Computed values

* a-Ga0.9Al0.1O1.09N0.27 deposited on GaN: r2SCAN (remark: a learned potential made the glass) insulator density 4.904 g cm⁻³, ion-clamped dielectric constant of the insulator 3.772
* Ba/In2AsP (001): r²SCAN with HSE06 band edges (remark: this method failed a lab check: a barrier's change between two contacts on one III–V crystal; this method failed a lab check: a barrier's change between two nitrides or other such compounds on Si or Ge) electron barrier height -0.26 eV, hole barrier height 1.01 eV
* RuSb on AlGaN2(000-1): r²SCAN with HSE06 band edges (remark: this method failed its lab check) electron barrier height 2.64 eV, hole barrier height 1.55 eV
* crystalline IrNb/a-Al2O3: r2SCAN (remark: a learned potential made the glass; this method failed its lab check) WF_eff 4.558 eV
* cubic BaF2 (110) with a hexagonal TiSe (10-10) overlayer: r²SCAN+rVV10 with HSE06 band edges (remark: this method failed a lab check: a barrier's change between two metals on one substrate) electron barrier height 4.43 eV, hole barrier height 4.40 eV
* tetragonal ZnGeAs2 (110)/hexagonal In2Se3 (10-10) heterojunction: r²SCAN+rVV10 with HSE06 band edges valence-band offset (film minus the substrate) 0.96 eV, conduction-band offset (film minus the substrate) 0.12 eV
* hexagonal La (0001) covered by hexagonal NbAu2 (11-20): r²SCAN+rVV10 work of separation per unit area 2.98 J m-2, shortest nearest-neighbour distance across the interface 2.90 Å, work function difference (film minus the substrate) 1.84 eV
* tetragonal BaTe3 (001)/cubic Cu3TaS4 (100) heterojunction: r²SCAN+rVV10 with HSE06 band edges valence-band offset (film minus the substrate) -0.56 eV, conduction-band offset (film minus the substrate) -2.02 eV
* ZnTiO3 (0001) (ilmenite structure)–In (101) interface: r²SCAN+rVV10 (remark: this method failed a lab check: a work of adhesion's change between two substrates) interface separation energy 0.83 J m-2, metal–substrate work of adhesion W_a (not exceeding 2σ_metal) 0.83 J m-2, angle of contact 52 deg
* orthorhombic AlGaN2 (010) [wurtzite (10-10)] covered by B27-TiB (101): r²SCAN+rVV10 (remark: this method failed a lab check: work of separation) work of separation per unit area 3.58 J m-2
* tetragonal SrHCl (001) covered by monoclinic NbSb2 (20-1): r²SCAN+rVV10 shortest nearest-neighbour distance across the interface 3.38 Å, interfacial dipole shift 0.02 eV
* a-Ca2Sc2O5 deposited on 4H-SiC: r²SCAN with hybrid band edges (remark: a learned potential made the glass) ΔE_v (barrier for holes) 2.244 eV
* fluorite CaF2 (111) with an orthorhombic HfSi (001) overlayer: r²SCAN+rVV10 with HSE06 band edges (remark: this method failed a lab check: a barrier's change between two metals on one substrate) electron barrier height 2.75 eV, hole barrier height 6.74 eV
* AlAs/Al0.4375Ga0.5625As on Al0.4375Ga0.5625As(001): HSE06 with spin–orbit coupling conduction-band offset (second layer minus the first layer) 0.262 eV, valence-band offset (first layer minus the second layer) -0.332 eV, calculated band gap of the first layer 1.980 eV, calculated band gap of the second layer 1.910 eV
* tetragonal Ga2AsP (001) [zincblende (100)] covered by hexagonal Ho (10-10): r²SCAN+rVV10 shortest nearest-neighbour distance across the interface 2.74 Å, interfacial dipole shift -0.66 eV
* monoclinic BiSe2 (100) covered by cubic GaSb (110): r²SCAN+rVV10 work of separation per unit area 1.08 J m-2, shortest nearest-neighbour distance across the interface 2.40 Å, interfacial dipole shift 0.24 eV